At the r²SCAN level, the Σ7 (321)[-111] symmetric tilt grain boundary in bcc V shows a closest V-V approach of 2.29 Å.